orthorhombic GaAl₂B₂P₃N₂ (#44) by LAK (remark: doubtful: it includes the strain energy of another functional's geometry) => E_form -0.22 eV per atom